formula; space group; case; theory; long-wave refractive index by independent particles; long-wave birefringence by independent particles
SrCsP; P4/nmm; gap: HSE06, wavelength: 589, thickness: 500; r²SCAN with independent particles and HSE06's gap, at long wavelengths; 2.35; 0.018